{"formula": "CoIrNi2Cu8", "sg": "I4/mmm", "xc": "GGA-PBEsol", "average volume per atom [Å^3/atom]": 11.3}
{"formula": "ZrTiAs", "sg": "I4/mmm", "xc": "GGA-PBEsol", "lowest optical-branch frequency at the BZ center (negative for an imaginary mode) [cm^-1]": 118.6}
{"formula": "monoclinic C2Br4S2", "sg": "P2_1/c, No. 14", "xc": "rVV10", "density [g/cm3]": 3.452, "mean distance to the closest neighbouring atom [Å]": 1.911, "a-axis length [Å]": 7.744, "cell parameter along the b axis [Å]": 6.401, "lattice parameter c [Å]": 8.064, "angle between the a and c axes of the conventional cell [degrees]": 101.1}
{"formula": "Sc3AlN4", "sg": "Cmmm", "xc": "SCAN0", "theoretical min. direct gap [eV]": 2.287}
{"formula": "YTlPbI6", "sg": "P312", "xc": "PBE0", "theoretical E_gap [eV]": 4.55}
{"formula": "Hf2TiS3Se3", "sg": "R3", "xc": "r2SCAN+rVV10", "lowest optical-branch frequency at the BZ center (negative for an imaginary mode) [cm^-1]": 59.38}
{"formula": "tetragonal LiMgTlF4 (lithium magnesium thallium fluoride)", "sg": "I4mm, No. 107", "xc": "HSE06 hybrid DFT", "theoretical min. direct gap [eV]": 4.792}
{"formula": "tetragonal TiAuSi2 (titanium gold silicide)", "sg": "P4/mmm, No. 123", "case": "with the lattice vectors of TiAuAl2", "xc": "DFT-LDA", "theoretical E_gap [eV]": 0.00}